Calculated properties

According to r2SCAN meta-GGA, monoclinic K₃CePu₂O₉ (Cm, monoclinic) has an effective mass mn* for electrons 11° away from [101] of 11 mₑ, an electron effective mass along a direction 24° from [001] of 14 mₑ and an electron effective mass along [010] of 28 mₑ. According to r2SCAN+U+rVV10, V3OF11 (P1) has an electron effective mass along [010] of 3.9 mₑ. According to r2SCAN meta-GGA, Pb2MgPuO8 (Cmmm) has an electron mass parallel to the c-axis of 7.2 mₑ and an electron effective mass along [010] of 8.0 mₑ. According to r2SCAN+U+rVV10, trigonal KNiRhBr₆ (P312, trigonal) has an electron mass m* in the basal (ab) plane of 6.5 mₑ and an electron mass parallel to the c-axis of 3.8 mₑ. According to r2SCAN+rVV10, orthorhombic BaMnSnSe₄ (Fdd2, orthorhombic) has an electron effective mass along [010] of 1.6 mₑ, an electron mass parallel to the c-axis of 2.3 mₑ and an electron effective mass along a of 2.3 mₑ. At the r2SCAN+rVV10 level, triclinic C₁₀H₄N₂S₂ (P1̄, triclinic) shows an effective electron mass at 11° to the b* axis of 1.4 mₑ, an electron effective mass along a direction 10° from [100] of 3.6 mₑ and an electron effective mass along a direction 10° from [001] of 12 mₑ. At the r2SCAN meta-GGA level, monoclinic Ca₂AlTaO₆ (P2₁/c, monoclinic) shows a me* at 13° from the ab-plane normal of 1.4 mₑ, an electron effective mass along [010] of 2.1 mₑ and an electron effective mass along a direction 13° from [100] of 2.4 mₑ. At the r2SCAN meta-GGA level, orthorhombic BaVO₂(SeO₃)F (Pbca, orthorhombic) shows an electron effective mass along a of 48 mₑ. At the r2SCAN meta-GGA level, SrGeO3 (P-1) shows an electron effective mass along a direction 2° from [100] of 0.42 mₑ, an effective mass of electrons normal to the (010) plane of 0.44 mₑ and an electron effective mass along a direction 2° from [001] of 0.46 mₑ. At the r2SCAN+rVV10 level, Nb2OTe4Cl10 (P-1) shows a conduction-band effective mass 14° off the bc-plane normal of 0.96 mₑ, an electron effective mass me* (25° off the b-axis) of 1.9 mₑ and an electron effective mass along a direction 16° from [001] of 3.4 mₑ. At the r2SCAN+rVV10 level, Cs2TiSeS2 (Cmcm) shows an electron mass parallel to the c-axis of 0.38 mₑ, an electron effective mass along [010] of 18 mₑ and an electron effective mass along a of 24 mₑ. According to r2SCAN+rVV10, C14H14CuN2O6 (P-1) has an electron effective mass along a of 6.5 mₑ and an electron effective mass me* (5° off the b-axis) of 23 mₑ. According to r2SCAN meta-GGA, KPdF4 (Cmcm) has an electron mass parallel to the c-axis of 0.68 mₑ and an electron effective mass along a of 1.0 mₑ. At the r2SCAN+rVV10 level, orthorhombic Rb₃NaTe₂ (Ibam, orthorhombic) shows an electron effective mass along a of 0.26 mₑ, an electron effective mass along [010] of 0.27 mₑ and an electron mass parallel to the c-axis of 0.29 mₑ. According to r2SCAN meta-GGA, tetragonal LiPuOTe (P4/nmm, tetragonal) has an electron mass m* in the basal (ab) plane of 2.7 mₑ and an electron mass parallel to the c-axis of 31 mₑ. At the r2SCAN+rVV10 level, Na2Ce2NpS6 (C2/m) shows an electron effective mass along [010] of 10 mₑ and an electron effective mass along a direction 7° from [100] of 21 mₑ. At the r2SCAN meta-GGA level, NdOF (Pnma) shows an electron effective mass along a of 1.1 mₑ, an electron mass parallel to the c-axis of 1.7 mₑ and an electron effective mass along [010] of 2.6 mₑ. According to r2SCAN+rVV10, monoclinic PdBr₂ (C2/c, monoclinic) has a me* at 15° from the ab-plane normal of 0.38 mₑ, an electron effective mass along a direction 15° from [100] of 0.70 mₑ and an electron effective mass along [010] of 3.1 mₑ. According to r2SCAN meta-GGA, orthorhombic K₂SrCu(NO₂)₆ (Fmmm, orthorhombic) has an electron effective mass along a of 20 mₑ. According to r2SCAN meta-GGA, Nd2SnS5 (Pbam) has an electron mass parallel to the c-axis of 0.20 mₑ, an electron effective mass along [010] of 0.20 mₑ and an electron effective mass along a of 0.27 mₑ. At the r2SCAN+rVV10 level, HfS2Br2 (P-1) shows an electron effective mass along a direction 11° from [001] of 1.9 mₑ, an effective mass mn* for electrons 14° away from [11̄0] of 3.9 mₑ and an effective mass mn* for electrons 13° away from [111̄] of 17 mₑ. At the r2SCAN+rVV10 level, monoclinic La₂SnSe₄ (C2/m, monoclinic) shows an effective mass mn* for electrons 24° away from [101] of 0.38 mₑ, an electron effective mass along [010] of 0.56 mₑ and an effective mass mn* for electrons 15° away from [101̄] of 12 mₑ. At the r2SCAN+rVV10 level, Cs3K2CuP2 (R-3m) shows an electron mass m* in the basal (ab) plane of 0.60 mₑ and an electron mass parallel to the c-axis of 0.42 mₑ. At the r2SCAN meta-GGA level, Ag3AsS4 (I-42m) shows an electron mass m* in the basal (ab) plane of 0.18 mₑ and an electron mass parallel to the c-axis of 0.19 mₑ. At the r2SCAN meta-GGA level, Ba3Sr(C2O4)4 (P1) shows an effective mass mn* for electrons 14° away from [11̄1̄] of 2.5 mₑ, an effective electron mass at 19° to the b* axis of 4.5 mₑ and an effective mass mn* for electrons 2° away from [101] of 23 mₑ. According to r2SCAN+rVV10, monoclinic CaPbI₄ (C2/m, monoclinic) has an electron effective mass along [010] of 0.26 mₑ, an electron effective mass along a direction 12° from [001] of 0.55 mₑ and a conduction-band effective mass 12° off the bc-plane normal of 1.9 mₑ. According to r2SCAN meta-GGA, monoclinic Na₄AgTeO₆ (C2/c, monoclinic) has a me* at 11° from the ab-plane normal of 3.4 mₑ, an electron effective mass along a direction 11° from [100] of 11 mₑ and an electron effective mass along [010] of 43 mₑ. At the r2SCAN+rVV10 level, C23H14O (P-1) shows an effective mass mn* for electrons 15° away from [011] of 1.3 mₑ, an effective mass mn* for electrons 12° away from [101] of 3.7 mₑ and an effective mass mn* for electrons 17° away from [111̄] of 35 mₑ. According to r2SCAN+rVV10, orthorhombic C₅H₃NO₃S (Pna2₁, orthorhombic) has an electron effective mass along a of 6.8 mₑ, an electron effective mass along [010] of 9.2 mₑ and an electron mass parallel to the c-axis of 18 mₑ. According to r2SCAN meta-GGA, Na2LiGaP2 (Cmce) has an electron effective mass along [010] of 0.81 mₑ, an electron mass parallel to the c-axis of 0.84 mₑ and an electron effective mass along a of 0.91 mₑ. At the r2SCAN+rVV10 level, monoclinic Cs₃Br₃F (C2/m, monoclinic) shows an electron mass parallel to the c-axis of 7.7 mₑ. According to r2SCAN+rVV10, AlNSCl3 (P21/c) has a conduction-band effective mass 10° off the bc-plane normal of 9.3 mₑ, an electron effective mass along a direction 10° from [001] of 16 mₑ and an electron effective mass along [010] of 43 mₑ.